Simulation summary

## Hf2ZrIrAu2Al3 (Amm2, #38), 193Ir Mössbauer spectrum
r²SCAN results
quadrupolar splitting for Ir: -2.08 mm/s
Vzz(Ir): -13.5 ×10²¹ V/m²
EFG asymmetry parameter η at the Ir site: 0.06

## Cu3PS4 (Pmn21), on the r2SCAN structure
G0W0 from PBE results
calculated Eg (direct): 2.18 eV

## C15H10CdO6 (P2/c), Cl on O's site, site 2e at 0 0.51 0.25, in equilibrium with the phases into which the crystal would decompose
r²SCAN+rVV10 with HSE06 band edges results
remark: further charges may be stable
formation energy (charge +1, Fermi level at VBM): -0.16 eV

## CaLa2Pt4Ge3 (P-4m2, #115)
r²SCAN results
shear elastic modulus: 15.0 GPa
Young's modulus E: 43.0 GPa
elastic anisotropy (universal index): 1.7